Calculations on Cd on Ga's site next to In on Ga's site in wurtzite GaN (space group P63mc) (charge +1, spin 1, about C1 symmetry, nucleus: Ga with 4 N at 1.93 to 1.94 Å, 3.89 Å from the atom with the most spin) with DD-PBE0 on HSE06 geometries (remark: the sign means little, as η is near 1) yield an e²qQ/h for ⁶⁹Ga of 6.30 MHz.